Calculated properties

Ag2As2Ba (I4/mmm) by AM05 => mean density of states in a window of roughly ±0.4 eV centred on E_F 0.337 states/eV per atom
Sr2CuO2Br2 (I4/mmm) by r2SCAN+D3(BJ) => mean density of states in a window of roughly ±0.4 eV centred on E_F 0.123 states/eV per atom
TaNbCN (Pm) by DFT (PBE) => mean density of states in a window of roughly ±0.4 eV centred on E_F 0.500 states/eV per atom
FeCo2Ni (Pmm2) by TPSS => mean density of states in a window of roughly ±0.4 eV centred on E_F 1.006 states/eV per atom, electron spin polarization in an energy window around E_F -50.28 %, maximum site-projected spin moment 2.462 μ_B
Ta2W3Ge2Si8 (Fmm2), Bi substituting for Ge, 25% Bi by WC => mean density of states in a window of roughly ±0.4 eV centred on E_F 0.258 states/eV per atom
NbS4Se2TaW (Cm) by PBE+D3(BJ) (remark: doubtful: the average over energy may be far from the value at the Fermi level itself, and can even change the other way) => mean density of states in a window of roughly ±0.4 eV centred on E_F 0.404 states/eV per atom
MoNbS4 (P-3m1), As substitutional on S (site 2 of 4), 12.5% As-doped by SCAN => mean density of states in a window of roughly ±0.4 eV centred on E_F 0.329 states/eV per atom
pyrite-type palladium diarsenide, neutral O at an interstitial site, 24-site supercell by DFT (r2SCAN) => mean density of states in a window of roughly ±0.4 eV centred on E_F 0.216 states/eV per atom
molybdenum mononitride (P63/mmc), neutral B at an interstitial site, 32-site supercell by DFT (r2SCAN) => mean density of states in a window of roughly ±0.4 eV centred on E_F 0.347 states/eV per atom
S4VW (P-6m2) by PBE+D3(BJ) => mean density of states in a window of roughly ±0.4 eV centred on E_F 0.283 states/eV per atom, electron spin polarization in an energy window around E_F -19.76 %, maximum site-projected spin moment 0.734 μ_B
C4LaNi2Y (Pmm2), neutral Y-site vacancy, 32-site supercell by DFT (r2SCAN) => mean density of states in a window of roughly ±0.4 eV centred on E_F 0.298 states/eV per atom
BaPtSb (P-6m2), neutral Sb-site vacancy, 24-site supercell by LAK => mean density of states in a window of roughly ±0.4 eV centred on E_F 0.507 states/eV per atom
HfSi4Ta (C2/m) by optB88-vdW => mean density of states in a window of roughly ±0.4 eV centred on E_F 0.386 states/eV per atom
BaSn5 (P6/mmm), Ge substitutional on Sn (4-fold site), 20% Ge-doped by DFT (PBEsol) => mean density of states in a window of roughly ±0.4 eV centred on E_F 0.470 states/eV per atom
NbS2Te2W (P-6m2), neutral native Te interstitial, 24-site supercell by DFT-LDA => mean density of states in a window of roughly ±0.4 eV centred on E_F 0.427 states/eV per atom
MoPt2Si3 (Pmc21), Al substitutional on Si (next to 1 Mo, 5 Pt and 2 Si), 1 out of 12 by r2SCAN+SOC => mean density of states in a window of roughly ±0.4 eV centred on E_F 0.186 states/eV per atom